Simulation summary

We ran rev-vdW-DF2 on Al(CH3)3(a) + MoO2Cl2(a) → Al(CH3)3Cl(a) + MoO2Cl(a) on a Mo(111) surface (remark: this method missed its lab check; only an estimate, as no saddle converged) and found that its Ea relative to separately adsorbed reactants is 2.07 eV. When the Langmuir–Hinshelwood step cyclo[C(C(C)(CH2))CCC(CH3)(O)CHCH](a) + O(a) → cyclo[C(C(C)(CH))CCC(CH3)(O)CHCH](a) + OH(a) over Ru(10-11) is calculated with RPBE//rev-vdW-DF2, the Ea relative to separately adsorbed reactants is 1.89 eV. We ran optB88-vdW//rev-vdW-DF2 on the step in which adsorbed Al(CH3)3Cl and adsorbed RhCl2 react to give adsorbed Al(CH3)2Cl and adsorbed Rh(CH3)Cl2 on Al/Rh-terminated RhAl(110) (remark: the same calculation in rev-vdW-DF2 missed its lab check; a pose with a barely broken bond is lower; the saddle is only one stage's, and another may be higher; DFT didn't follow the whole path) and found that its Ea relative to separately adsorbed reactants is 0.51 eV. When the reaction Rh(Cp)* + O* → Rh(cyclo[CCHCHCHCH])* + OH* on Rh(211) is calculated with r2SCAN+rVV10//rev-vdW-DF2 (remark: the same calculation in rev-vdW-DF2 missed its lab check; the slab's lower magnetic state isn't used), the Ea relative to separately adsorbed reactants is 1.24 eV. When the reaction Ir(EtCp)* + O* → Ir(cyclo[C(CHCH3)CHCHCHCH])* + OH* on Ir(111) is calculated with optB88-vdW//rev-vdW-DF2 (remark: the same calculation in rev-vdW-DF2 missed its lab check), the Ea relative to separately adsorbed reactants is 1.23 eV. We ran RPBE//rev-vdW-DF2 on adsorbed WCl6 + adsorbed Si → adsorbed WCl5 + adsorbed SiCl on Si-terminated tetragonal WSi2(112) and found that its Ea relative to separately adsorbed reactants is 0.72 eV. We ran rev-vdW-DF2 on the reaction N2H4* + Br* → NH2NH* + HBr* on N-terminated ε-TaN(10-11) (remark: this method missed its lab check) and found that its Ea relative to separately adsorbed reactants is 1.92 eV. We ran RPBE//rev-vdW-DF2 on the reaction of CuCl* with B* forming Cu* and BCl* on Cu(111) (remark: the saddle is only one stage's, and another may be higher; a lower minimum lies just before the saddle; DFT didn't follow the whole path; the top lies below the separated reactants or products) and found that its Ea relative to separately adsorbed reactants is -0.51 eV.